Computed values

LAK on r2SCAN geometries gives a Zn atom (bonded to 5 O at 1.95 to 2.43 Å) in melt-quenched amorphous InGaZnO₄ (quench rate 270 K/ps) (defect-free, quenched sample 4) (remark: such values missed their lab check; a learned potential made the glass) a ⁶⁷Zn quadrupole coupling constant (C_Q) of -22.1 MHz.